First-principles data

Calculations on the etch step (*O)SiF3 + HF(g) + H2O(g) → *OH + H2O(g) + SiF4(g) (HF breaking the last Si-O back bond, with H2O as the proton's relay; once the site has reacted with 2 HF) on amorphous SiO2 surface with an OH density of 4.1 nm⁻² (initial Si site coordination: 3 F at 1.57/1.57/1.57 Å + 1 O at 1.59 Å, A_cell = 1.45 nm²) with RPBE//r2SCAN+rVV10 (remark: r2SCAN+rVV10 missed its lab check on barriers; one patch of a glass that a learned potential made; one site of one small amorphous model; the surface is metastable, as it has a lower form) yield a forward activation barrier starting from the adsorbed reactant of 0.86 eV, a transition-state energy relative to the separated reactants of -0.01 eV and a reverse activation energy from the adsorbed products of 0.53 eV.